Calculated properties

At the DFT-PBEsol level, the band of the bend of OH bonded to Si (mixed with the Si-O stretch of OH bonded to Si; the lower in wavenumber of 2 such; one mode per cell) at the reacting site after the step O-H* + O-Hf(OH)3* → (O)2Hf(OH)2* + H2O (earlier: HfCl4 binds at O-H and loses Cl as HCl, then H2O replaces the grafted group's Cl with OH, releasing HCl (three times)) on amorphous SiO2 with 4.1 OH per nm² (1.5 nm² cell) (remark: such values missed their lab check in r2SCAN+rVV10; one small patch, and a learned potential made the glass; the product may have lower forms) shows a harm. freq. of 951 cm^-1.